{"formula": "MoV3Se8", "sg": "No. 12", "xc": "DFT-LDA", "average DOS within approximately ±0.4 eV of the Fermi level [states/eV per atom]": 0.726, "spin polarization ratio near the Fermi energy [%]": 5.19, "maximum site-projected spin moment [μ_B]": 0.930}
{"formula": "ZrTaAlC", "sg": "No. 156", "xc": "optB88-vdW", "average DOS within approximately ±0.4 eV of the Fermi level [states/eV per atom]": 0.364}
{"formula": "MoReS3Se", "sg": "No. 187", "case": "under biaxial strain of +2% in the (0001) plane", "xc": "PBE+D3(BJ)", "average DOS within approximately ±0.4 eV of the Fermi level [states/eV per atom]": 0.470, "elastic strain energy [meV per atom]": 8.542, "direction-averaged in-plane stress σ_ip (positive for tension) [GPa]": 3.451}
{"formula": "PbRu3O8", "sg": "Cmmm", "xc": "DFT (PBEsol)", "average DOS within approximately ±0.4 eV of the Fermi level [states/eV per atom]": 0.583}
{"formula": "Hf2Ti6CN3", "sg": "No. 12", "case": "-1.5% uniaxial strain parallel to [100]", "xc": "DFT (PBEsol)", "average DOS within approximately ±0.4 eV of the Fermi level [states/eV per atom]": 0.529, "elastic strain energy [meV per atom]": 2.109, "tension-positive uniaxial stress [GPa]": -3.302}
{"formula": "ZrSi7C4Ge4", "sg": "P3m1", "xc": "DFT (PBE)", "average DOS within approximately ±0.4 eV of the Fermi level [states/eV per atom]": 0.342}
{"formula": "ZrTaSi2", "sg": "Pmc21", "xc": "TPSS", "average DOS within approximately ±0.4 eV of the Fermi level [states/eV per atom]": 0.434}
{"formula": "RhCo3Ni4Al8", "sg": "No. 123", "case": "sheared by +1.5% between the [110] and [001] axes", "xc": "r2SCAN meta-GGA", "average DOS within approximately ±0.4 eV of the Fermi level [states/eV per atom]": 0.498, "elastic strain energy [meV per atom]": 1.164, "σ_shear [GPa]": 2.120}
{"formula": "CoNi3Si2", "sg": "No. 11", "case": "under biaxial strain of +3.6% in the (001) plane", "xc": "r2SCAN meta-GGA", "average DOS within approximately ±0.4 eV of the Fermi level [states/eV per atom]": 0.528}
{"formula": "Ba", "sg": "I4/mmm", "xc": "PBEsol+D3(BJ)", "average DOS within approximately ±0.4 eV of the Fermi level [states/eV per atom]": 1.365, "shear modulus (VRH average) [GPa]": 7.32, "VRH Young's modulus [GPa]": 17.59, "total energy with respect to the body-centered cubic phase [meV per atom]": -6.61, "ν (Hill average)": 0.201, "expt.": "Ba (bcc (A2), Im-3m): Poisson's ratio = 0.276; Ba (bcc, Im-3m): shear modulus = 4.9 GPa, Young's modulus = 12.8 GPa (300 K, annealed)"}
{"formula": "WTi2VO8", "sg": "No. 47", "case": "-1.5% uniaxial strain parallel to [100]", "xc": "SCAN", "average DOS within approximately ±0.4 eV of the Fermi level [states/eV per atom]": 0.364, "spin polarization ratio near the Fermi energy [%]": 60.28, "maximum site-projected spin moment [μ_B]": 1.360}
{"formula": "Rb4AgInH8", "sg": "No. 65", "xc": "DFT (PBE)", "average DOS within approximately ±0.4 eV of the Fermi level [states/eV per atom]": 0.331}
{"formula": "antiperovskite ZnCo3C", "case": "in the ferromagnetic phase", "xc": "AM05", "average DOS within approximately ±0.4 eV of the Fermi level [states/eV per atom]": 0.959, "spin polarization ratio near the Fermi energy [%]": -23.14, "maximum site-projected spin moment [μ_B]": 0.245}
{"formula": "LuLaRu6Si4", "sg": "No. 191", "case": "3 GPa", "xc": "DFT (PBE)", "average DOS within approximately ±0.4 eV of the Fermi level [states/eV per atom]": 0.838}
{"formula": "GaSiGe2", "sg": "No. 2", "xc": "PBE+D3(BJ)", "remark": "doubtful", "average DOS within approximately ±0.4 eV of the Fermi level [states/eV per atom]": 0.336}
{"formula": "ordered PtNi3Ge0.5Si3.5", "sg": "No. 6", "case": "under biaxial strain of -1% in the (001) plane", "xc": "DFT (PBEsol)", "average DOS within approximately ±0.4 eV of the Fermi level [states/eV per atom]": 0.316}
{"formula": "V2CrTa3C6", "sg": "No. 12", "case": "under biaxial strain of +1.6% in the (100) plane", "xc": "DFT (PBEsol)", "average DOS within approximately ±0.4 eV of the Fermi level [states/eV per atom]": 0.475, "spin polarization ratio near the Fermi energy [%]": 10.53, "maximum site-projected spin moment [μ_B]": 1.545, "elastic strain energy [meV per atom]": 10.21, "direction-averaged in-plane stress σ_ip (positive for tension) [GPa]": 10.13}
{"formula": "WMo2TiSe8", "sg": "No. 187", "xc": "DFT-LDA", "average DOS within approximately ±0.4 eV of the Fermi level [states/eV per atom]": 0.176}
{"formula": "TaIr3O8", "sg": "No. 65", "case": "-0.75% uniaxial strain parallel to [001]", "xc": "DFT (PBE)", "remark": "doubtful: the average over energy may be far from the value at the Fermi level itself, and can even change the other way", "average DOS within approximately ±0.4 eV of the Fermi level [states/eV per atom]": 0.347}
{"formula": "ThGa", "sg": "Pnma", "case": "+1.5% uniaxial strain along [001]", "xc": "DFT (PBEsol)", "average DOS within approximately ±0.4 eV of the Fermi level [states/eV per atom]": 0.882, "elastic strain energy [meV per atom]": 2.120, "tension-positive uniaxial stress [GPa]": 1.805}
{"formula": "Ir5Sn7", "sg": "I4mm", "case": "+3% uniaxial strain along [001]", "xc": "revTPSS", "remark": "doubtful", "average DOS within approximately ±0.4 eV of the Fermi level [states/eV per atom]": 0.361}
{"formula": "MoC2", "sg": "No. 194", "xc": "DFT (PBEsol)", "average DOS within approximately ±0.4 eV of the Fermi level [states/eV per atom]": 0.213}
{"formula": "TaMo3S8", "sg": "No. 187", "case": "under biaxial strain of +3% in the (0001) plane", "xc": "DFT (PBE)", "average DOS within approximately ±0.4 eV of the Fermi level [states/eV per atom]": 0.179}
{"formula": "SnTiSe4", "sg": "No. 164", "xc": "DFT-LDA", "average DOS within approximately ±0.4 eV of the Fermi level [states/eV per atom]": 0.298}
{"formula": "MnFe2Co2Ni7", "sg": "No. 38", "case": "under biaxial strain of -2.4% in the (001) plane", "xc": "DFT (PBEsol)", "average DOS within approximately ±0.4 eV of the Fermi level [states/eV per atom]": 0.931, "spin polarization ratio near the Fermi energy [%]": -21.74, "maximum site-projected spin moment [μ_B]": 2.907, "elastic strain energy [meV per atom]": 19.01, "direction-averaged in-plane stress σ_ip (positive for tension) [GPa]": -12.19}
{"formula": "NbSi5C3Ge3", "sg": "No. 156", "xc": "DFT (PBE)", "average DOS within approximately ±0.4 eV of the Fermi level [states/eV per atom]": 0.296}
{"formula": "Co3Ni2Si10", "sg": "No. 139", "case": "under biaxial strain of -0.8% in the (110) plane", "xc": "r2SCAN meta-GGA", "average DOS within approximately ±0.4 eV of the Fermi level [states/eV per atom]": 0.200}
{"formula": "Pd4Au3Ag2In3", "sg": "No. 164", "xc": "WC", "average DOS within approximately ±0.4 eV of the Fermi level [states/eV per atom]": 0.343}
{"formula": "ordered W0.6Mo0.4Si2", "sg": "No. 69", "case": "+1.5% uniaxial strain parallel to [100]", "xc": "DFT (PBEsol)", "average DOS within approximately ±0.4 eV of the Fermi level [states/eV per atom]": 0.122, "elastic strain energy [meV per atom]": 4.072, "tension-positive uniaxial stress [GPa]": 6.606}
{"formula": "Nb2CN", "sg": "No. 74", "case": "+1% strain along the [100] axis, no transverse cell relaxation", "xc": "DFT (PBE)", "remark": "doubtful", "average DOS within approximately ±0.4 eV of the Fermi level [states/eV per atom]": 0.445}
{"formula": "Al3V3N8", "sg": "P-6", "xc": "DFT (PBEsol)", "average DOS within approximately ±0.4 eV of the Fermi level [states/eV per atom]": 0.165}
{"formula": "NaCl-type AlSb", "xc": "DFT (PBEsol)", "average DOS within approximately ±0.4 eV of the Fermi level [states/eV per atom]": 0.533}